When Bi substituting for Sr in SrCa3O4 (Pm-3m) (1 in 4) is calculated with GGA-PBEsol (remark: doubtful: the moment doesn't fit the electron count, so bands are partly filled on this k-mesh), the net spin magnetic moment per cell is 0.776 μB and the largest on-site spin moment is 0.025 μB.

When Zn2Zr3La2 (R3m) is calculated with MACE-MPA-0 (machine-learned potential), the volume per atom is 24.5 Å^3/atom.

We ran WC on a Zn atom occupying a Fe lattice site in FeV3Nb2 (R-3m) (sublattice concentration 1/4) and found that its density of states within about 0.4 eV of the Fermi energy is 1.025 states/eV per atom.

We ran rMS-RPBEl on a neutral Zr vacancy defect (site 2 of 4) in NbZr4HfN6 (P3m1) (vs. pure elements, 36 atoms/cell) (remark: doubtful: it includes the strain energy of another functional's geometry) and found that its energy of formation is 2.60 eV.

When a Mg atom occupying a Sn lattice site in SnNi2BaSb (P4/nmm) (10% Mg-doped) is calculated with r²SCAN+SOC, the density of states within about 0.4 eV of the Fermi energy is 0.711 states/eV per atom.

We ran HSEsol on the (100) surface of La3IrAu (Cmcm) (8.3 Å film) (remark: doubtful: it includes the strain energy of another functional's geometry) and found that its γ_surf is 1.03 J m-2.

We ran r²SCAN on the GaIn3Mg4 (110) surface (P4/mmm) (film thickness 9.1 Å) and found that its calculated E_gap is 0.00 eV.

When Ga6P5Sb (Cm) is calculated with r²SCAN+rVV10, the calculated E_gap is 0.71 eV.

We ran PET-MAD-S 1.6 (machine-learned potential) on the Zn4AgAu5 (110) surface (P4/mmm) (film thickness 4.3 Å) and found that its γ_surf is 0.87 J m-2.

We ran GGA-PBEsol on PtPd3Nb6Ta6 (R3) and found that its enthalpy of formation is -0.24 eV per atom.

We ran GGA-PBEsol on MoW5Ta4 (P4/mmm) and found that its density of states within about 0.4 eV of the Fermi energy is 0.570 states/eV per atom.

When PdPt4La (P-6m2) is calculated with r²SCAN, the unit-cell edge length a is 5.402 Å and the c is 4.409 Å.

When an In atom occupying a Ti lattice site in magnesium fluorotitanate (P-31c) (sublattice concentration 1/6) is calculated with vdW-DF-cx, the net spin magnetic moment per cell is 1 μB and the largest on-site spin moment is 0.131 μB.

When the (111) surface of Rh3Sn (Pm-3m) (11.3 Å film) is calculated with r²SCAN, the workfunction is 4.71 eV.

When Bi2SSe2 (R3m) is calculated with HSE06+D3, the unit-cell edge length a is 4.092 Å, the c is 29.21 Å, the mass per unit volume is 7.148 g cm⁻³, the nearest-neighbor distance averaged over all atoms is 2.834 Å and the average spacing between adjacent layers is 9.738 Å.

When neutral interstitial La in La6GeBi2Te3 (C2/m) (vs. pure elements, 36 atoms/cell) is calculated with vdW-DF2 (remark: doubtful: it includes the strain energy of another functional's geometry), the energy of formation is 4.29 eV.

When GaCuBeSe3 (Cm) is calculated with GGA-PBEsol, the volume per atom is 20.0 Å^3/atom.

When a Cr atom occupying a Cd lattice site in zinc-blende cadmium monosulfide (F-43m) (sublattice concentration 1/16) is calculated with GGA-PBEsol, the net spin magnetic moment per cell is 3.926 μB and the largest on-site spin moment is 3.228 μB.

When a thin (100)-oriented layer of Mo2V5 (t_film ≈ 9 Å, surface ∥ parent {332}_cubic, outermost V → Nb) is calculated with GGA-PBEsol, the workfunction is 3.61 eV.

When a substitutional Zn impurity (12-fold site) in beta-wolfram (sublattice concentration 1/32) is calculated with r²SCAN, the unit-cell edge length a is 5.042 Å, the average of the 12 shortest interatomic distances from the doping site is 2.803 Å and the per-atom volume change ΔV/V0 is -0.652 %.

When a neutral Bi vacancy in Bi3Se3O (P63/m) (28-atom cell, from the pure elements) is calculated with LDA (remark: doubtful: it includes the strain energy of another functional's geometry), the energy of formation is 0.77 eV.

When the Au2RbPSe4 (001) surface (I222) (film thickness 13.1 Å) is calculated with LDA, the electron affinity is 4.14 eV.

When a thin (10-11)-oriented layer of AlZn4 (t_film ≈ 10 Å, surface ∥ parent {733}_cubic, outermost Zn → Ag) is calculated with r²SCAN (remark: doubtful), the density of states within about 0.2 eV of the Fermi energy is 0.331 states/eV per atom.

When the FeMn (11-20) surface (P-6m2) (film thickness 4.9 Å) is calculated with PBEsol+SOC (remark: doubtful), the density of states within about 0.2 eV of the Fermi energy is 1.208 states/eV per atom, the largest on-site spin moment is 2.769 μB and the largest magnitude of the atomic orbital moment μL is 0.057 μB.

We ran r²SCAN on a neutral N interstitial in Fe4CoPd2Ni (P4/mmm) (32-atom cell, from the pure elements) and found that its energy of formation is -0.23 eV.

We ran optPBE-vdW on a Ba atom occupying a Sr lattice site (site 1 of 2) in CrSr2N3 (P-1) (sublattice concentration 1/12) (remark: doubtful: it includes the strain energy of another functional's geometry) and found that its substitution energy E_sub is 0.38 eV.

We ran HISS on a Tl atom occupying an Al lattice site in AlNi3Ca2Si4 (P-4m2) (sublattice concentration 1/4) and found that its density of states within about 0.4 eV of the Fermi energy is 0.282 states/eV per atom.

We ran r²SCAN+D3(BJ) on a Sn atom occupying a Si lattice site in silicon monotelluride (Cmc21) (sublattice concentration 1/24) and found that its unit-cell edge length a is 3.854 Å, its b-axis length is 14.73 Å, its c is 4.087 Å, its average of the 4 shortest interatomic distances from the doping site is 2.672 Å and its per-atom volume change ΔV/V0 is 1.337 %.

We ran HSE06 on a Mo atom occupying a Zr lattice site in ZrSc2N3 (P-3m1) (sublattice concentration 1/4) and found that its density of states within about 0.4 eV of the Fermi energy is 0.157 states/eV per atom.

When a neutral As vacancy defect (site 2 of 2) in Ga2Sr3As4 (C2/c) (36-atom supercell) is calculated with HSE06, the net spin magnetic moment per cell is 1 μB and the largest on-site spin moment is 0.127 μB.

When the Zr3C2O (010) surface (C2/m) (film thickness 4.9 Å) is calculated with r²SCAN, the nearest-neighbor distance averaged over all atoms is 2.248 Å, the extent of the slab's atomic coordinates along the surface normal is 3.320 Å and the shortest interatomic distance is 2.235 Å.

When Ti3AlN (Cmcm) is calculated with GGA-PBEsol, the volume per atom is 13.6 Å^3/atom.